DFT results

DFT (LDA) gives C13H10N4O5 in C2 a computed energy gap of 1.81 eV. DFT-HSE06 gives KB2BiO6 in R-3 a computed energy gap of 3.31 eV. optB88-vdW gives C14H14Cl2N2OZn in P-1 a computed energy gap of 2.00 eV. HSEsol gives Al3N2As in I-4m2 (biaxially strained by -1.5% in the (001) plane) a computed energy gap of 0.00 eV.